First-principles data

Q: What does PBEsol give for MgPb3Ga4O10 (P1)?
A: The total (electronic + ionic) dielectric constant is 15.6.

Task: estimate the r2SCAN result for InLiNa2Br2Cl4 (P1, #1) (+0.8% uniaxial strain along [100]).
Answer: total (electronic + ionic) dielectric constant 6.6

Q: What does PBEsol give for Li2Mg2TlGaO6 (C2) (+1.5% biaxial strain in the (001) plane)?
A: The total (electronic + ionic) dielectric constant is 22.8.

Q: What does PBEsol give for KLaS2 (R-3m) (+1.5% uniaxial strain along [1-100])?
A: The total (electronic + ionic) dielectric constant is 12.8.